When vanadium incorporated on the titanium sublattice in TiAlN [I-4m2] (1 in 10) is calculated with r²SCAN, the c is 8.097 Å, the average of the 3 shortest interatomic distances from the doping site is 1.975 Å and the volume change per atom is -0.656 %. We ran PBEsol on chlorine incorporated on the oxygen sublattice (ClO) (4-fold site) in Ruddlesden–Popper NaNdTiO4 [P4/nmm] (6.25% Cl) and found that its c is 12.38 Å, its average of the 2 shortest interatomic distances from the doping site is 2.364 Å and its volume change per atom is 7.169 %.